Calculated properties

- monoclinic MgZn3Hg2S2Se4 (Cm): DFT (PBEsol) mean atomic volume 23.9 Å³/atom
- VAl4 (I4/m): DFT (r2SCAN) mean atomic volume 14.9 Å³/atom